First-principles data

MACE-MPA-0 (machine-learned potential) gives BaPbCa2SbBiS in I4mm an E_form of -1.00 eV atom⁻¹. r²SCAN gives Mg6AuZn in I4/mmm a DOS within ~0.2 eV of EF of 0.326 states/eV per atom.